Calculations on MgHgSeS (P3m1) (temperature: 900, carriers: holes, doping: 19) with DFT (r2SCAN) yield a mobility of holes at 900 K by AMSET along the second-best axis of 3 cm²/(V s), a share of polar phonons in the pure crystal's scattering of holes at 900 K of 96 %, a rate at which polar phonons scatter holes in the pure crystal at 900 K of 541.1 per ps, a mobility with 10¹⁹ holes per cm³ at 900 K by AMSET of 2 cm²/(V s), a conductivity with 10¹⁹ holes per cm³ at 900 K by AMSET of 3 S/cm and a peak power factor with holes at 900 K by AMSET along the best axis of 10.9 μW/(cm K²). With DFT (r2SCAN), we obtain for Sr3As4 (Fdd2) (temperature: 900, carriers: holes, doping: 19) a mobility of holes at 900 K by AMSET along the second-best axis of 2 cm²/(V s), a share of polar phonons in the pure crystal's scattering of holes at 900 K of 95 %, a rate at which polar phonons scatter holes in the pure crystal at 900 K of 376.7 per ps, a mobility with 10¹⁹ holes per cm³ at 900 K by AMSET of 2 cm²/(V s), a conductivity with 10¹⁹ holes per cm³ at 900 K by AMSET of 3 S/cm and a peak power factor with holes at 900 K by AMSET along the best axis of 7.7 μW/(cm K²).